First-principles data

Sr2BiI (space group C2/c, No. 15); r2SCAN+rVV10; volume 39.8 A^3/atom
CuV2O5 (space group P-1, No. 2); r2SCANh (remark: the magnetic order is undecided); maximum atomic magnetic moment μ_max 0.74 Bohr magnetons; magnetic polarization J 0.13 T
V4AlC3 MAX phase; r2SCAN meta-GGA; formation enthalpy -0.61 eV per atom
Ga3Te2Se (space group Cmcm, No. 63); r2SCAN+rVV10; volume 28.4 A^3/atom
Si4Se (space group Cmcm, No. 63); r2SCAN+rVV10; calculated density 2.93 g/cc; atomization energy per atom 4.50 eV per atom
sulvanite Cu3NbTe4 (space group P-43m); r2SCAN meta-GGA; K_0 34 GPa
YScSb (space group P4/nmm, No. 129); the RPA on formation and cohesion (on r2SCAN's orbitals); formation energy E_f at the RPA level -1.00 eV per atom; RPA cohesive energy 4.64 eV per atom
Na2MgGeO4 (space group Pc, No. 7); r2SCAN meta-GGA; K_0 74 GPa
Cs4HfIn4SiP8 (space group I222, No. 23); DFT (PBEsol); calculated density 4.61 g/cc; formation energy ΔE_cp relative to the most competing phases 61 meV/atom
NaLiY14Si16 (space group Pmm2, No. 25); r2SCAN meta-GGA; shear modulus 57 GPa; Young modulus 136 GPa
Ca4CdO5 (space group I4/m, No. 87); r2SCAN meta-GGA; volume 13.6 A^3/atom
sodalite-type silica (332); r2SCAN meta-GGA; E_surf 1.41 J m⁻²; vs measured: SiO2 (amorphous): mean surface energy = 0.259 J/m² (296 K, surface enthalpy, dried precipitated silica gel, heat of solution calorimetry)
YCoSi (space group Pnma, No. 62); r2SCAN meta-GGA; shear modulus 63 GPa; Young modulus 155 GPa
alpha-Ga4GeO8 (space group C2/m, No. 12); r2SCAN meta-GGA; calculated density 5.65 g/cc; formation energy ΔE_cp relative to the most competing phases 1 meV/atom; atomization energy per atom 4.94 eV per atom
alpha-ditungsten carbide (space group P-3m1, No. 164); r2SCAN meta-GGA; formation enthalpy 0.07 eV per atom; vs measured: formation enthalpy = -26.4 kJ/mol (298 K)
Be2PoTe (space group Pmc2_1, No. 26), interstitial H; the study of a defect (r2SCAN+rVV10, against HSE06's band edges); defect formation energy for a midgap Fermi level, minimized over the allowed atomic chemical potentials 1.29 eV
silicon ditelluride (space group R3, No. 146); DD-RSH-CAM with spin-orbit coupling; theoretical band gap 2.13 eV
LiYH4 (space group I41/a); r2SCAN+U ΔSCF, scaled to measurement (remark: in a strongly distorted host); estimated lowest 4f→5d absorption energy of Ce³⁺ 2.43 eV
Nb2WMo2O14 (space group Cm, No. 8); HSE06 hybrid DFT; theoretical minimum direct band gap 3.92 eV; theoretical band gap including spin-orbit coupling 3.15 eV
Ca4Bi9CdSbO30 (space group P312, No. 149); r2SCAN+rVV10; shear modulus 45 GPa; Young modulus 118 GPa
MnScTiO4 (100) (space group Imma, No. 74); r2SCAN meta-GGA; E_surf 1.47 J m⁻²
MnAs3 (space group Im-3); r2SCAN meta-GGA; calculated density 5.61 g/cc; formation energy ΔE_cp relative to the most competing phases 61 meV/atom; atomization energy per atom 3.12 eV per atom; total DOS at the Fermi energy 0.40 per eV per atom
In2AlAs3 (space group Pmn21); r2SCAN+rVV10; volume 26.2 A^3/atom
NaSrP (space group F-43m, No. 216); GW (G₀W₀@r2SCAN); theoretical band gap 2.73 eV
Sc5Rh2 (space group C2/c), (110) surface; r2SCAN meta-GGA; E_surf 1.42 J m⁻²
ScHfAu2N (space group P3m1, No. 156); r2SCAN meta-GGA; volume 16.4 A^3/atom
ScMgAu2 (space group Fm-3m, No. 225); r2SCAN meta-GGA; formation enthalpy -0.78 eV per atom
Mg2RuBr6 (space group R-3); r2SCAN+rVV10; volume 25.2 A^3/atom
Lu3Fe5O12 (space group Ia-3d); a search for hops corrected in HSE06 (with a learned potential, which alone relaxed some or all structures); E_m (H_i, lowest-barrier path, HSE06) 0.47 eV
Ba2Ti3TaAs4O2 (space group Cmmm, No. 65); DFT (PBEsol); volume 19.6 A^3/atom
Ta2WAu (211) (space group P4_2/mmc, No. 131); RPBE; RPBE ΔE_ads(*H) -0.85 eV
Sc4Hf4C6Bi (space group P2/m); r2SCAN meta-GGA; total magnetic moment per atom 0.00 μB/atom